Calculated properties

Calculations on Ba6Cr5SiO16 (space group Pmn21) with r2SCAN+U yield a largest site-resolved magnetic moment of 2.37 μ_B, a net magnetization of 0.00 T and an energy advantage of parallel spin alignment over the best alternative arrangement of -82 meV per magnetic atom.